| Crystal | Symmetry | System | Theory | Remark | Result |
|---|---|---|---|---|---|
| ordered Ba0.25Ca0.75Al2 | P3m1, no. 156 | neutral vacancy on the Ca sublattice (V_Ca) (next to 12 Al and 4 Ca), cell size N_atoms = 36 | HSE06 | - | density of states within about 0.4 eV of the Fermi energy 0.416 states/eV per atom |
| Sc5Ag4Sn | P4/mmm, no. 123 | - | PBEsol | - | density of states within about 0.4 eV of the Fermi energy 0.988 states/eV per atom |
| ScTiNi(001) slab | Pnma, no. 62 | thickness t = 11.0 Å | PBEsol | - | work function φ 3.07 eV |
| LaIn2S4 | Cmmm | - | PET-OMAD-S (machine-learned potential) | - | bulk modulus B_0 49 GPa |
| TaMoSe4 | - | neutral Mo-on-Ta antisite in a sheet, 36-atom cell, from the pure elements | HSE06 | doubtful: it includes the strain energy of another functional's geometry | formation energy E_f 0.53 eV |
| ordered Cs0.5K1.5TeCl4I2 | P-4m2, no. 115 | - | HSE06 | doubtful: it includes the strain energy of another functional's geometry | enthalpy of mixing ΔH_mix from the I4/mmm end members Cs2TeCl4I2 and K2TeCl4I2 2.236 meV/atom |
| HfTa3N6 | P2_1/m, no. 11 | C atom occupying a N lattice site (C_N) (site 6 of 6), on 1 of 24 sublattice sites | r2SCAN | - | a-axis lattice constant 8.550 Å; length of lattice vector b 3.080 Å; c-axis length 8.714 Å; mean dopant-site bond length (CN = 6) 2.260 Å; ΔV_atom/V_atom 0.306 % |
| Ca4Bi6O13 | Pm, no. 6 | Na atom occupying a Ca lattice site (Na_Ca), on 1 of 8 sublattice sites | r²SCAN+D4 | - | M_tot per cell 1 μ_B; highest spin moment of any atom 0.221 μ_B |
| LaPdSi | P6_3/mmc, no. 194 | As atom occupying a Si lattice site (As_Si), on 1 of 8 sublattice sites | HSE06 | - | substitution energy -1.40 eV |
| Ta3NbW2Ru2 | Pmm2 | neutral Ru vacancy, 32-atom cell, from the pure elements | r2SCAN | - | formation energy E_f 2.74 eV |
| Mg3RuRh2Sn3(10-10) slab | P-62m, no. 189 | thickness t = 13.0 Å | r²SCAN+D3(BJ)-ATM | - | density of states within about 0.2 eV of the Fermi energy 0.502 states/eV per atom |
| SrMgGaGe2 | I-4m2, no. 119 | neutral Mg antisite on the Ga site (Mg_Ga), pure-element reservoirs, 25-atom supercell | PBEsol | - | formation energy E_f -0.15 eV |
| AgAl3(100) slab | P4/nmm, no. 129 | thickness t = 7.2 Å | LDA | doubtful: it includes the strain energy of another functional's geometry | surface energy 1.14 J/m2 |
| Ba2TbSbO6 | Fm-3m | (110) surface, 6.0 Å film | HSEsol | - | electron affinity (EA) 2.70 eV |
| Zr3RuZn2 | P-3m1, no. 164 | Hg atom occupying a Zn lattice site (Hg_Zn), on 1 of 12 sublattice sites | r2SCAN | - | substitution energy 0.55 eV |
| AgCu4AuSn2 | Amm2, no. 38 | - | HSE06 | - | density of states within about 0.4 eV of the Fermi energy 0.214 states/eV per atom |
| ordered Hf0.8Ti0.2N(001) slab | I4/m, no. 87 | thickness t = 6.7 Å | HSE06 | - | theoretical energy band gap 0.00 eV |
| Pt2ZnSi2(110) slab | C2/m, no. 12 | thickness t = 4.1 Å | optB88-vdW | - | density of states within about 0.2 eV of the Fermi energy 0.501 states/eV per atom |
| NiCu2Al | P4/mmm | Zn substituting for Al, 25% Zn | MN15-L | - | density of states within about 0.4 eV of the Fermi energy 0.357 states/eV per atom |
| Cu3SbS4 | Pmn21 | Be substituting for Cu (site 2 of 2), 1 in 12 | PET-OMat-S (machine-learned potential) | - | substitution energy -1.05 eV |
| Ca2MgO3(11-20) slab | P-3m1, no. 164 | thickness t = 6.5 Å | HSE06 | - | theoretical minimum direct band gap 3.562 eV |
| LaAuSi | P6_3mc, no. 186 | - | HSE06 | - | density of states within about 0.4 eV of the Fermi energy 0.370 states/eV per atom |
| wolframite-type ScTaO4 | - | - | DD-r²SCANH | - | theoretical largest energy gap near the Fermi level 6.623 eV; theoretical gap between the highest occupied and lowest unoccupied levels 6.623 eV |
| Sc5Ru4Ga | P4/mmm, no. 123 | - | r²SCAN+rVV10 | - | density of states within about 0.4 eV of the Fermi energy 0.646 states/eV per atom |
| ordered CsK0.5Rb0.5Te0.5Se2.5 | Cm, no. 8 | - | PBEsol | - | ΔE_f -0.83 eV atom⁻¹ |
| CaPdAlSi2(100) slab | I-4m2, no. 119 | thickness t = 6.1 Å | HSE06 | - | theoretical energy band gap 0.00 eV |
| Mg4Ta3TiN8 | R-3m, no. 166 | neutral vacancy on the N sublattice (V_N) (next to 3 Mg, 2 Ta and 1 Ti), pure-element reservoirs, 32-atom supercell | HSE06 | doubtful: it includes the strain energy of another functional's geometry | formation energy E_f 3.30 eV |
| CdIn4As4Se | R3m, no. 160 | - | HSE06 | - | theoretical energy band gap 0.37 eV |
| Pd2GeO6 | - | neutral vacancy on the O sublattice (V_O) (next to 1 Ge and 2 Pd) in a sheet, cell size N_atoms = 27 | LAK | doubtful | ionization potential 7.59 eV |
| cotunnite-type MnF2 | Pnma | (001) surface, 3.4 Å film | HSE06 | not the ground state | average distance from each atom to its closest neighbor 2.061 Å; film thickness t from the outermost nuclear positions 1.873 Å; closest atom–atom distance 2.061 Å |
| Ti2Sn | P6_3/mmc, no. 194 | Fe atom occupying a Sn lattice site (Fe_Sn), on 1 of 12 sublattice sites | PET-OMat-S (machine-learned potential) | - | substitution energy 0.48 eV |
| L12 TiRh3(111) slab | - | thickness t = 11.0 Å | r²SCAN+SOC | - | work function φ 4.65 eV |